| compound | space group | theory | result |
|---|---|---|---|
| La$_{2}$Rh$_{3}$AuSn$_{4}$ intermetallic | P$\bar{4}$m2, No. 115 | r2SCAN | shortest Rh–Sn distance 2.56 Å; shortest Au–Sn distance 2.70 Å; shortest La–Sn distance 3.48 Å |
| CaAg2Sn3 | Immm | r2SCAN | Ag–Ag nearest-neighbor distance 2.74 Å; shortest Ag–Sn distance 2.82 Å; shortest Ca–Ag distance 3.26 Å |